Simulation summary

K2PdS2 in Immm / PBEsol / formation energy from the elements -0.95 eV atom⁻¹
Pd5Ti3 in P4/mmm, No. 123, biaxially strained by +1.5% in the (001) plane / MEAM (force field) / lowest optical phonon frequency at Γ (imaginary shown as negative) 78.71 cm^-1
Ga2S2Te in I41md, +3% uniaxial strain along [100] / PBEsol (remark: without LO-TO splitting) / highest phonon wavenumber at q = 0 (without LO–TO splitting) 373 cm^-1
Fe3Ir3CrV in P-6m2, No. 187 / r2SCAN (remark: doubtful) / DOS near EF (about ±0.2 eV) 0.845 states/eV per atom
In3AlSb3As in Cm / r2SCAN / calculated E_gap 0.42 eV
ZnK2Cs2P2 in R-3m, No. 166, biaxially strained by +0.75% in the (11-20) plane / PET-MAD-S 1.6 (machine-learned potential) / volume 38.8 Å^3/atom
ZnScGaSe2STe in P1 / PBEsol / Hill shear modulus 10.13 GPa / isotropic Young's modulus in the Voigt–Reuss–Hill (VRH) scheme 27.16 GPa / maximum phonon frequency at Γ (simulation cell) 338.9 cm^-1 / excess enthalpy over a mechanical mixture of P1 ZnScGaSe3Te and P1 ZnScGaS3Te 4.050 meV/atom / νH 0.340 / aggregate compressional wave velocity VP 3.058 km s⁻¹
BaMgGa3 in I-4m2 / r2SCAN+rVV10 / formation energy from the elements -0.46 eV atom⁻¹
GaAlO3 in R3c / LDA / volume 8.8 Å^3/atom
In5N2PSbAs in Cm, No. 8 / r2SCAN+SOC / DOS near EF (about ±0.4 eV) 0.089 states/eV per atom
Na2Cs2OAt2 in I4/mmm, No. 139 / r2SCAN / volumetric mass density 4.760 g/cm^3 / average nearest-neighbor distance 2.923 Å / unit-cell parameter a 5.284 Å / c-axis lattice parameter 18.68 Å / avg. NN distance at the Na site (2 neighbors) 2.642 Å
Al3Ga3P4As2 in P3m1 / PET-OMAD-S (machine-learned potential) / C44 36.42 GPa / νH 0.269 / empirical Vickers hardness estimate 6.258 GPa / aggregate compressional wave velocity VP 5.953 km s⁻¹ / transverse elastic wave velocity in the polycrystal 3.348 km s⁻¹ / Debye temperature derived from elastic moduli 401.3 K
CdLiSeI in R3m, No. 160 / PBEsol / Debye temperature derived from elastic moduli 156.2 K
Li6S2Se in I4/mmm, -1.5% biaxial strain in the (001) plane / PBEsol / E_strain 2.037 meV/atom / avg. in-plane stress (+ = tension) -1.398 GPa
Hf2TiS3Se3 in P3m1 / r2SCAN+rVV10 (remark: without LO-TO splitting) / highest phonon wavenumber at q = 0 (without LO–TO splitting) 331 cm^-1
Ag2CdSnSeSTe2 in Cm / AM05 (remark: doubtful: it includes the strain energy of another functional's geometry) / formation energy from the elements -0.22 eV atom⁻¹